Calculated properties

formula & symmetry & functional & K$_{0}$ [GPa] \\
\hline
rhombohedral Sc$_{2}$CS & R$\bar{3}$m & r2SCAN & 132 \\
rhombohedral BiSiSe$_{3}$ & R$\bar{3}$ & r2SCAN+rVV10 & 28 \\
tetragonal ordered Hf$_{0.2}$Ti$_{0.8}$N & I4/mmm & r2SCAN & 284 \\
tetragonal PtNiCdO$_{4}$ & P4$_{1}$22 & r2SCAN+U & 170 \\
trigonal Ta$_{6}$Si$_{2}$O$_{9}$N$_{2}$ & P$\bar{3}$m1 & PBEsol & 254 \\
orthorhombic ZnHgAsCl & Pna2$_{1}$ & r2SCAN & 11 \\
PbTa2O6 & C2/c & r2SCAN & 119 \\
hexagonal PtMgLa & P$\bar{6}$2m & r2SCAN & 76 \\
orthorhombic YOI & Pnma & r2SCAN+rVV10 & 44 \\
TaV2O6(PO4) & P4/n & r2SCAN+U & 45 \\
Li5Si3 & R-3m & r2SCAN & 34 \\
orthorhombic AlCuZr$_{5}$Te$_{2}$ & Cmc2$_{1}$ & r2SCAN+rVV10 & 106 \\
Ca2AgNi2(AsO4)3 & P21/c & r2SCAN+U & 106 \\
rhombohedral PbRbF$_{3}$ & R3c & r2SCAN+rVV10 & 34 \\
rhombohedral CoBe$_{3}$CuO$_{5}$ & R3m & r2SCAN+U & 214 \\
Li12Mg4Pd5Ge5Te3 & R3m & r2SCAN+rVV10 & 56 \\